Task: estimate the DLPNO-CCSD(T)/CBS//B3LYP-D4 plus ωB97M-V/SMD solvation result for the oxidation of the silicon–hydrogen bond of Si(OH)F2-H with H2O2 in aqueous medium (3 further explicit waters, etchant at 1 mol/L, multistep oxidation) (remark: this method missed its lab check).
Answer: Gibbs energy barrier at 25 °C (largest rise from the reactants or any minimum reached first) 100.1 kJ/mol and log10 of the Eyring rate per bond in s⁻¹ (25 °C, 1 mol/L of etchant) -4.7

Q: What does LC-ωPBE-D3(BJ)/SMD//B3LYP-D4 give for the aqueous cleavage of the Si-O bond of Si(OH)2-O in the ring Si(OH)2O(SiH2O)3 (a cluster model of SiO2) by HF2⁻ (3 further explicit waters, etchant at 1 mol/L, associative path) (remark: this method missed its lab check)?
A: The Gibbs energy barrier at 25 °C (largest rise from the reactants or any minimum reached first) is 49.8 kJ/mol and the log10 of the Eyring rate per bond in s⁻¹ (25 °C, 1 mol/L of etchant) is 4.1.

Task: estimate the ωB97M-V/C-PCM//B3LYP-D4 result for Ge–H bond cleavage in GeF3-H by F⁻ in aqueous solution (3 further explicit waters, etchant at 1 mol/L, a second alternative to the lowest path found, associative path) (remark: this method missed its lab check; rough, as a constrained structure stands in for a saddle; ωB97M-V's barriers for Ge and SiGe are far above those from measured etch rates).
Answer: Gibbs energy barrier at 25 °C (largest rise from the reactants or any minimum reached first) 97.5 kJ/mol

Q: What does r²SCAN-D4/SMD//B3LYP-D4 give for H3PO4-assisted hydrolysis of the Si–O bond in Si(CH3)(OH)2-OSiH3 (a low-k organosilicate cluster model) in aqueous solution (3 further explicit waters, etchant at 1 mol/L, associative path) (remark: this method missed its lab check)?
A: The Gibbs energy barrier at 25 °C (largest rise from the reactants or any minimum reached first) is 88.9 kJ/mol and the log10 of the Eyring rate per bond in s⁻¹ (25 °C, 1 mol/L of etchant) is -2.8.

Q: What does ωB97M-V/SMD//B3LYP-D4 give for the aqueous cleavage of the Si-O bond of Si(OH)3-OHf(OH)3 (a cluster model of a silicate of Hf) by water (3 further explicit waters, in pure water, associative path) (remark: this method missed its lab check; the metal has fewer neighbors than in many solids, so may react far more easily than its film; the metal may hold too few waters; forms with a further bridge, which can be much lower, were left out)?
A: The Gibbs energy barrier at 25 °C (largest rise from the reactants or any minimum reached first) is 74.9 kJ/mol and the log10 of the Eyring rate per bond in s⁻¹ (25 °C, in pure water) is -0.3.

Q: What does ωB97M-V/SMD//B3LYP-D4 give for NH3 attack on a SiF3-OSi(OH)3 cluster representing SiO2 with Si–O bond rupture in aqueous medium (3 further explicit waters, etchant at 1 mol/L, associative path) (remark: this method missed its lab check)?
A: The Gibbs energy barrier at 25 °C (largest rise from the reactants or any minimum reached first, even off the path) is 72.8 kJ/mol, the log10 of the Eyring rate per bond in s⁻¹ (25 °C, 1 mol/L of etchant) is 0.0 and the log10 of the second-order Eyring rate constant per bond in L mol⁻¹ s⁻¹ (25 °C, dilute limit) is 8.5.

Task: estimate the PBE0-D3(BJ)/SMD//B3LYP-D4 result for the aqueous oxidation of the Si-Ge bond of SiH3-GeH3 (a cluster model of SiGe) by H2O2 (3 further explicit waters, etchant at 1 mol/L, multistep oxidation) (remark: this method missed its lab check; ωB97M-V's barriers for Ge and SiGe are far above those from measured etch rates).
Answer: Gibbs energy barrier at 25 °C (largest rise from the reactants or any minimum reached first) 120.7 kJ/mol and log10 of the Eyring rate per bond in s⁻¹ (25 °C, 1 mol/L of etchant) -8.4

Q: What does LC-ωPBE-D3(BJ)/SMD//B3LYP-D4 give for the Si–N bond-breaking reaction between H2PO4⁻ and a cluster mimicking silicon nitride (SiF3-N(SiH3)2) under aqueous conditions (3 further explicit waters, etchant at 1 mol/L, a second alternative to the lowest path found, associative path) (remark: this method missed its lab check; ωB97M-V's Si-N barriers are far below those from measured etch rates)?
A: The Gibbs energy barrier at 25 °C (largest rise from the reactants or any minimum reached first) is 46.5 kJ/mol.

Q: What does ωB97M-V/C-PCM//B3LYP-D4 give for the aqueous oxidation of the Ge-Si bond of GeF3-SiH3 (a cluster model of SiGe) by H2O2 (3 further explicit waters, etchant at 1 mol/L, multistep oxidation) (remark: this method missed its lab check; another path, with a much lower barrier, may be taken instead; ωB97M-V's barriers for Ge and SiGe are far above those from measured etch rates)?
A: The Gibbs energy barrier at 25 °C (largest rise from the reactants or any minimum reached first) is 66.0 kJ/mol and the log10 of the Eyring rate per bond in s⁻¹ (25 °C, 1 mol/L of etchant) is 1.2.

Q: What does LC-ωPBE-D3(BJ)/SMD//B3LYP-D4 give for the aqueous cleavage of the Si-N bond of Si(SiH3)(NH2)2-NHSiH3 (a cluster model of silicon-rich nitride) by acid hydrolysis with H3O⁺ (3 further explicit waters, etchant at 1 mol/L, an alternative to the lowest path found, associative path) (remark: this method missed its lab check; ωB97M-V's Si-N barriers are far below those from measured etch rates)?
A: The Gibbs energy barrier at 25 °C (largest rise from the reactants or any minimum reached first) is 69.7 kJ/mol.

Task: estimate the ωB97M-V/C-PCM//B3LYP-D4 result for H3O⁺-mediated Ge–Te bond hydrolysis in GeH2(OH)–TeGeH3 (GeTe cluster model) in aqueous solution (3 further explicit waters, etchant at 1 mol/L, a second alternative to the lowest path found, direct path with no adduct) (remark: this method missed its lab check; the vibrations don't confirm a saddle; probably too high, as the hydronium must stay beside the bond).
Answer: Gibbs energy barrier at 25 °C (largest rise from the reactants or any minimum reached first) 128.6 kJ/mol

Q: What does PBE0-D3(BJ)/SMD//B3LYP-D4 give for the aqueous cleavage of the Si-C bond of Si(OH)3-CH2OH (a cluster model of a low-k film, as made or after a plasma) by OH⁻ (3 further explicit waters, etchant at 1 mol/L, associative path) (remark: this method missed its lab check)?
A: The Gibbs energy barrier at 25 °C (largest rise from the reactants or any minimum reached first) is 120.1 kJ/mol and the log10 of the Eyring rate per bond in s⁻¹ (25 °C, 1 mol/L of etchant) is -8.2.

Task: estimate the PBE0-D3(BJ)/SMD//B3LYP-D4 result for HCl attack on a Ga(OH)2(H2O)-PH2 cluster representing GaP with Ga–P bond rupture in aqueous medium (3 further explicit waters, etchant at 1 mol/L, its parts already together, a path on which the metal first binds the new group) (remark: this method missed its lab check; the metal has fewer neighbors than in many solids, so may react far more easily than its film; the metal may hold too few waters; ωB97M-V's barriers on metals are below measured ones).
Answer: Gibbs energy barrier at 25 °C (largest rise from the reactants or any minimum reached first) 60.9 kJ/mol and log10 of the Eyring rate per bond in s⁻¹ (25 °C, 1 mol/L of preassociated etchant) 2.1

Task: estimate the r²SCAN-D4/SMD//B3LYP-D4 result for the aqueous reaction Si(NH2)3-NHSiH3 + HF + CH3COOH (Si–N cleavage, silicon nitride cluster model) (3 further explicit waters, etchant at 1 mol/L, its parts already together, an alternative to the lowest path found, associative path) (remark: this method missed its lab check; ωB97M-V's Si-N barriers are far below those from measured etch rates).
Answer: Gibbs energy barrier at 25 °C (largest rise from the reactants or any minimum reached first) 53.5 kJ/mol

Q: What does ωB97M-V/C-PCM//B3LYP-D4 give for the aqueous oxidation of the Si-H bond of Si(OSiH3)3-H (a cluster model of silicon's native oxide) by H2O2 with H3O⁺ (3 further explicit waters, etchant at 1 mol/L, its parts already together, an alternative to the lowest path found, one-step oxidation) (remark: this method missed its lab check)?
A: The Gibbs energy barrier at 25 °C (largest rise from the reactants or any minimum reached first) is 138.3 kJ/mol.

Q: What does r²SCAN-D4/SMD//B3LYP-D4 give for Si–Si bond cleavage in the silicon cluster model SiH2(SiH3)-SiH3 by HF and acetic acid in aqueous solution (3 further explicit waters, etchant at 1 mol/L, its parts already together, associative path) (remark: this method missed its lab check)?
A: The Gibbs energy barrier at 25 °C (largest rise from the reactants or any minimum reached first) is 102.1 kJ/mol and the log10 of the Eyring rate per bond in s⁻¹ (25 °C, 1 mol/L of preassociated etchant) is -5.1.

Q: What does r²SCAN-D4/SMD//B3LYP-D4 give for aqueous-phase Si-N cleavage by HF + H3PO4 in Si(NHSiH3)3-NH2 (SiN cluster model) (3 further explicit waters, etchant at 1 mol/L, its parts already together, associative path) (remark: this method missed its lab check; ωB97M-V's Si-N barriers are far below those from measured etch rates)?
A: The Gibbs energy barrier at 25 °C (largest rise from the reactants or any minimum reached first, even off the path) is 68.1 kJ/mol and the log10 of the Eyring rate per bond in s⁻¹ (25 °C, 1 mol/L of preassociated etchant) is 0.9.

Task: estimate the r²SCAN-D4/SMD//B3LYP-D4 result for Si–Ge oxidation by HO2⁻(aq) in SiGe modeled as the SiH(OH)2-GeH3 cluster (3 further explicit waters, etchant at 1 mol/L, multistep oxidation) (remark: this method missed its lab check; ωB97M-V's barriers for Ge and SiGe are far above those from measured etch rates).
Answer: Gibbs energy barrier at 25 °C (largest rise from the reactants or any minimum reached first) 32.1 kJ/mol and log10 of the Eyring rate per bond in s⁻¹ (25 °C, 1 mol/L of etchant) 7.2

Task: estimate the ωB97M-V/SMD//B3LYP-D4 result for the aqueous cleavage of the Hf-O bond of Hf(OH)3-OAl(OH)2(H2O) (a cluster model of doped or mixed HfO2) by OH⁻ (3 further explicit waters, etchant at 1 mol/L, hydrolysis) (remark: this method missed its lab check; the metal has fewer neighbors than in many solids, so may react far more easily than its film; the metal may hold too few waters; ωB97M-V's barriers on metals are below measured ones; forms with a further bridge, which can be much lower, were left out).
Answer: Gibbs energy barrier at 25 °C (largest rise from the reactants or any minimum reached first) 46.6 kJ/mol and log10 of the Eyring rate per bond in s⁻¹ (25 °C, 1 mol/L of etchant) 4.6

Q: What does PBE0-D3(BJ)/SMD//B3LYP-D4 give for the aqueous cleavage of the Si-Si bond of SiH2(OH)-SiH2PH2 (a cluster model of phosphorus-doped silicon) by HF (3 further explicit waters, etchant at 1 mol/L, associative path) (remark: this method missed its lab check)?
A: The Gibbs energy barrier at 25 °C (largest rise from the reactants or any minimum reached first) is 85.1 kJ/mol and the log10 of the Eyring rate per bond in s⁻¹ (25 °C, 1 mol/L of etchant) is -2.1.

Q: What does ωB97M-V/C-PCM//B3LYP-D4 give for the cleavage of the Si–Ge bond by aqueous HF2⁻ in the SiH3-GeH3 cluster model of SiGe (3 further explicit waters, etchant at 1 mol/L, associative path) (remark: this method missed its lab check; ωB97M-V's barriers for Ge and SiGe are far above those from measured etch rates)?
A: The Gibbs energy barrier at 25 °C (largest rise from the reactants or any minimum reached first) is 82.8 kJ/mol and the log10 of the Eyring rate per bond in s⁻¹ (25 °C, 1 mol/L of etchant) is -1.7.

Q: What does r²SCAN-D4/SMD//B3LYP-D4 give for neutral Ge–Si bond hydrolysis in GeH3–SiH3 (SiGe cluster model) in water (3 further explicit waters, in pure water, direct path with no adduct) (remark: this method missed its lab check; ωB97M-V's barriers for Ge and SiGe are far above those from measured etch rates)?
A: The Gibbs energy barrier at 25 °C (largest rise from the reactants or any minimum reached first) is 195.5 kJ/mol and the log10 of the Eyring rate per bond in s⁻¹ (25 °C, in pure water) is -21.5.

Task: estimate the LC-ωPBE-D3(BJ)/SMD//B3LYP-D4 result for the aqueous cleavage of the Si-H bond of SiHF2-H by F⁻ (3 further explicit waters, etchant at 1 mol/L, associative path) (remark: this method missed its lab check).
Answer: Gibbs energy barrier at 25 °C (largest rise from the reactants or any minimum reached first) 90.5 kJ/mol and log10 of the Eyring rate per bond in s⁻¹ (25 °C, 1 mol/L of etchant) -3.1

Q: What does ωB97M-V/SMD//B3LYP-D4 give for the aqueous cleavage of the Si-O bond of SiH3-OSiH3 (a cluster model of hydrogen silsesquioxane) by water (helped by H3PO4) (3 further explicit waters, etchant at 1 mol/L, an alternative to the lowest path found, associative path) (remark: this method missed its lab check)?
A: The Gibbs energy barrier at 25 °C (largest rise from the reactants or any minimum reached first) is 77.8 kJ/mol.